Crystal; System; Method; Remark; Core-level O 1s binding energy (from the vacuum level of the adsorbate-free surface, calibrated to one measured line) [eV]; Core-level O 1s binding-energy shift (relative to the substrate's own line) [eV]; Initial-state part of the O 1s shift (relative to the substrate's own line) [eV]; Final-state (screening) part of the O 1s shift (relative to the substrate's own line) [eV]
(-111)-oriented monoclinic HfO2 after surface hydroxylation (2.3 × 10¹⁴ terminal and 2.3 × 10¹⁴ bridging OH groups/cm²); "O atom (in C6H15O3Si; bonded to C and Si) of the adsorbed product of the step O-H* + Si(OEt)4 → O-Si(OEt)3* + EtOH, adsorbate coverage of 0.76 per nm²"; r²SCAN ΔSCF on r²SCAN+rVV10 geometries; "its lab check passed, but had no case like this; the product may have lower forms"; 536.42; 1.21; -0.27; 1.48